Computed values

* FrLuSe2 (P63/mmc): r2SCAN E_form -1.91 eV/atom
* ordered Mg₀.₂₅Cd₀.₇₅S (I4̄2m, #121): HSE06 E_form -0.98 eV/atom